DFT results

dried amorphous SiO2 substrate with exposed, strained silicon sites and 1.4 × 10¹⁴ free OH groups per cm², C atom (in CO2; bonded to 2 O, and to O of the surface) of reacted CO2 (inserted into a surface Si-O bond), adsorbed at an areal density of 0.69/nm² / r²SCAN ΔSCF on r²SCAN+rVV10 geometries (remark: not checked against measurements; one small patch, and a learned potential made the glass; the surface is metastable, as it has a lower form; other products may be lower; less sure, as electrons probably drifted into a level that the hole pulls down) / E_B(C 1s) − E_B(C 1s of C bonded to 2 O in gas-phase CO2): -1.23 eV / screening contribution to the C 1s binding energy shift with respect to C bound to 2 O atoms in gaseous CO2: -1.99 eV
amorphous In-Ga-Zn oxide (In:Ga:Zn = 1:1:2), Ga atom (bonded to 4 O; 3.45 Å from the defect) at an O vacancy holding one H (charge -1; as H on metal; the missing O was bonded to 1 In, 1 Ga and 2 Zn; nearest metals Zn at 2.1 Å, In at 2.3 Å, Zn at 2.3 Å, Ga at 2.5 Å and Ga at 3.4 Å) / DFT-r2SCAN (remark: not checked against measurements; a learned potential made the glass; metals trap two of the electrons, and in HSE06 such forms are almost never as stable as charge +1; includes a lasting rearrangement of the glass; without the cell's charged background, about 0.2 eV higher per unit of positive charge; with the core hole its sign may differ) / initial-state gallium 1s core-electron binding energy minus its mean value in the film without defects: 0.77 eV / initial-state contribution to the Ga 1s binding energy shift, referenced to the same atom with no defect present: 0.19 eV
monoclinic HfO2, N substitutional on O complexed with a N substitutional on O, charge +2, at a 3-fold site of O, C1 symmetry, local vibrational mode: the only one, mainly a stretch of N-N / HSE06 at r²SCAN's lattice (remark: its lab check passed, but had no case like this; the ground state's spin is unsure) / vibrational frequency in the harmonic approximation: 1512 cm^-1
the aqueous reaction H3PO4 + GeCl(OH)3 → HCl + P(O)(OH)2(OGe(OH)3), undissociated molecules at 1 mol/L in pure water, no explicit solvent / ωB97M-V/C-PCM//B3LYP-D4 (remark: checked against only a few measurements) / Δ_rG(25 °C): 29.5 kJ mol⁻¹
Si0.5Ge0.5(100)-(2×1), with one Cl on each dimer atom, etch step (*Si)2SiCl2 → the surface without it + SiCl2(g) (SiCl2 leaving; once the site has reacted with 1 Cl2), at the Si that starts bonded to Cl at 2.04, Cl at 2.06, Si at 2.33 and Si at 2.33 Å, whose 2.33 Å bond breaks, 1.22 nm² cell / r²SCAN+rVV10 (remark: includes the strain of a crowded layer; one random arrangement of the alloy) / outward dipole difference per cell, μ_final − μ_initial, between the surfaces after and before the step, with any gaseous product desorbed: -0.01 e Å
4H-SiC (space group P63mc), Sb on C's site, 4H polytype, hexagonal (h) C site, charge +1 / DFT-r2SCAN / separation between the antimony atom and each of its 3 nearest silicon atoms: 2.30 Å / Sb–Si bond-stretching force constant (3 nearest Si neighbours): 18.2 eV/Å² / interatomic distance r(Sb–Si) to the 4th closest Si atom: 2.32 Å / Sb–Si stretching force constant for the 4th nearest Si atom: 17.0 eV/Å²
La_Hf point defect in Pca21-HfO2, located at the 90° domain wall (head-to-tail configuration, wall plane (011)), twin law (a,b,c) → (a,c,b), defect of charge -1 at (0, 0, 0) in the nonpolar parent-phase cell, 1 defect/74 Å² of wall / HSE06 on r²SCAN+rVV10 geometries (remark: not checked against measurements; the periodic cell distorts the wall's potential step; uncorrected for its images' field, which can attract the wall) / energy difference between the two domains (absolute value): 0.001 eV
a-InGaZnO4 obtained at a quenching rate of 3 K ps⁻¹, In atom (neighbours O at 2.07, 2.09, 2.10, 2.10 and 2.24 Å; nearest metal Zn at 3.10 Å), pristine, quenched model 2 / DFT-r2SCAN (remark: not checked against measurements; a learned potential made the glass) / initial-state indium 1s core-electron binding energy minus its mean value in the film without defects: -0.07 eV
otherwise H-terminated GaN(0001), reaction H2(g) + CH3* → H* + CH4(g) (exchange with a surface group; the molecule's H atom bonds to the surface group's C atom, and the rest of the molecule stays on the surface) at a surface Ga atom, H coverage of 3/4 monolayer, adjacent Ga-H group, surface supercell of 1.05 nm² / r²SCAN+rVV10 (remark: not checked against measurements) / barrier height referenced to the adsorbed state: 0.87 eV / TS energy vs. separated reactants: 0.63 eV / reverse barrier from the adsorbed products: 1.13 eV / energetic span of the reaction path, desorption included (largest rise from any state to a later one): 0.87 eV
TiCl4 on θ-TaN(0001) carrying a complete NH overlayer in the lattice sites of the next N layer, 1.12 intact molecules per nm² / rev-vdW-DF2 (remark: not checked against measurements; an idealized termination) / adsorption energy (negative if bound): -0.76 eV
gaseous SiHCl2I, name: dichloroiodosilane / ωB97X-D3(BJ) / H-Si-I bond angle: 110 degrees
Ir substituting for one Mo atom at a depth of 4.4 Å in Mo(110) / r²SCAN+rVV10 on rescaled rev-vdW-DF2 geometries (remark: the same calculation in rev-vdW-DF2 missed its lab check on pure metals) / Ir_Mo defect formation energy with chemical potentials from solid Ir and solid Mo: 0.31 eV
H/Ge(110) (H-capped everywhere but the reacting site), band of the torsion of SiH bonded to Ge (mixed with the bend of H bonded to Ge and Si; one mode per cell) at the reacting site after the step SiH3* → SiH* + H2(g) (at two bonded surface atoms (Ge-SiH3 and Ge-H)), cell area 1.4 nm² / r²SCAN+rVV10 (remark: the product may have lower forms) / vibrational frequency in the harmonic approximation: 447 cm^-1 / harmonic vibrational frequency upon H-to-D isotopic substitution: 336 cm^-1
initially bare MgO(100) after substitution of 2.8 O per nm², each by 2 F, reaction O(surface) + 2 HF(g) → 2 F(surface) + H2O(g), 1.41 nm² surface cell / rev-vdW-DF2//r²SCAN+rVV10 (remark: not checked against measurements; a rebuilt layer, which a real surface needn't reach) / mean reaction energy between zero coverage and this coverage: -1.99 eV / avg. reaction energy, initial coverage 0.7 nm⁻², final coverage as stated: -2.22 eV
gas-phase ligand exchange between Ga(CH3)3 and SiH(CH3)3 to form GaH(CH3)2 and Si(CH3)4 / transition-state theory with Eckart tunneling on r²SCAN-D4//ωB97X-D3(BJ) (remark: not checked against measurements) / log10 of the bimolecular rate constant in cm³/(molecule·s) at 100 °C (high-pressure limit): -30.5 / log10 of the bimolecular rate constant in cm³/(molecule·s) at 200 °C (high-pressure limit): -27.3 / log10 of the bimolecular rate constant in cm³/(molecule·s) at 300 °C (high-pressure limit): -25.2 / log10 of the bimolecular rate constant in cm³/(molecule·s) at 400 °C (high-pressure limit): -23.7
SiO2 on Si(001) (model 2), O atom (bonded to 2 Si at 1.62 to 1.73 Å with an angle of 126°; 2.3 Å from the defect's centre; 0.4 Å into the Si from the interface) at interstitial H (charge -1; 2.5 Å into the Si from the interface) in a stack / r²SCAN ΔSCF on HSE06 geometries (remark: atoms' shifts narrowly missed their lab check; one small model of the interface; includes this model's interface dipole) / O 1s XPS peak shift toward higher binding energy from the average position inside the amorphous SiO2 before the defect is introduced: -2.38 eV
gaseous CdF2, name: cadmium difluoride / ωB97X-D3(BJ) / harmonic wave number ν̃ of vibration 1 of 4 in order of increasing energy: 133 cm^-1 / harmonic wave number ν̃ of vibration 2 of 4 in order of increasing energy: 135 cm^-1 / harmonic wave number ν̃ of vibration 3 of 4 in order of increasing energy: 544 cm^-1 / harmonic wave number ν̃ of vibration 4 of 4 in order of increasing energy: 645 cm^-1
β-Si3N4(0001) with 6.0 NH2/nm² and 6.0 NH/nm², band of the Si-N stretch of NH2 bonded to Hf and Si (mixed with the motion of the slab's own bonds; 4 modes per cell) at the reacting site after the step N-H* + Hf(OMe)4 → N-Hf(OMe)3* + MeOH, cell area 1.5 nm² / DFT-PBEsol (remark: such values missed their lab check in r2SCAN+rVV10; the product may have lower forms) / intensity-weighted mean harmonic frequency: 805 cm^-1
gaseous BFI, name: fluoroiodoboron / ωB97M-V without VV10//ωB97X-D3(BJ) (remark: not checked against measurements) / static isotropic electronic polarizability α_iso: 7.89 Å³
bare TiN(100) versus amorphous SiO2 with 4.1 OH per nm², initial uptake of tricarbonyl(trimethylenemethane)ruthenium after the inhibitor butylamine (100 Pa; a full layer wherever it stays), precursor at 10 Pa / transition-state theory on rev-vdW-DF2//r²SCAN+rVV10 (no better than guessing on published processes) (remark: this method missed its lab check on sticking probabilities; first steps on ideal surfaces, not a film's selectivity; one patch of a glass that a learned potential made; the limits are for a further step that takes 1 s or no time; the reference surface relaxed to a lower form; the slab has a lower form; this approach missed its lab check on selectivity; uptake on TiN(100) may be too low) / lower bound on log10 of the TiN(100):SiO2 uptake-rate ratio at 250 °C: -35.3 / lower bound on log10 of the TiN(100):SiO2 uptake-rate ratio at 350 °C: -29.7 / upper end of the estimated range of log10 of the TiN(100)-to-SiO2 uptake rate ratio at 250 °C: -32.9 / upper end of the estimated range of log10 of the TiN(100)-to-SiO2 uptake rate ratio at 350 °C: -25.7
2H-AlN, vanadium substitutional on Al, neutral defect with 2 unpaired electrons / DFT-r2SCAN / distance of the vanadium atom from its nominal lattice position: 0.07 Å
OH/H-terminated Si(100)-(2×1) (one of each per dimer, all OH on the same side of the dimer row), reaction O-H* + InMe3 → O-InMe2* + CH4 (first ligand exchange), 1.18 nm² supercell / r²SCAN+rVV10 / length of the new indium–oxygen bond in the reaction product: 2.10 Å
(001)-oriented SrRuO3/P4mm-BaTiO3/SrRuO3 heterostructure with RuO2-terminated electrodes under short-circuit boundary conditions, 17 cation planes thick, ending in BaO, cubic perovskite SrRuO3 strained to fit the film, abrupt single-domain model, with Ca in place of all the outermost cations at its top interface, polarized toward the top interface / RPBE on r²SCAN+rVV10 geometries (remark: the same calculation in HSE06 missed its lab check; sensitive to spin; a band edge may be pinned at the Fermi level) / electron injection barrier at the electrode from which the polarization points away: 0.89 eV / φ_Bn at the interface where P points from the film into the electrode: 0.20 eV / hole Schottky barrier height with polarization pointing away from the interface: 1.00 eV / Φ_p (P pointing toward the interface): 1.68 eV
the reaction H2* → 2 H* on Ru(0001) precovered with 1.3 (EtCp) per nm², 1.59 nm² cell / optB88-vdW//rev-vdW-DF2 (remark: the same calculation in rev-vdW-DF2 missed its lab check on clean surfaces' barriers; the clean surface's cell may differ in width) / transition-state energy relative to that on the clean surface, both referenced to the gas phase: 0.03 eV